DFT results

SiO2(101) (α-cristobalite, 4.9 single silanols/nm²), band of the umbrella of CH3 bonded to N (4 modes per cell) at the reacting site after the step Hf-O-H* + SiH(NMe2)3 → Hf-O-SiH(NMe2)2* + HNMe2 (earlier: HfCl4 binds at O-H and loses Cl as HCl, then H2O replaces the grafted group's Cl with OH, releasing HCl (three times)), 1.6 nm² surface cell by r2SCAN+rVV10 (remark: such values missed their lab check in r2SCAN+rVV10; the product may have lower forms) → harmonic wavenumber of the band's lowest mode 1429 cm-1, harmonic wavenumber of the band's highest mode 1462 cm-1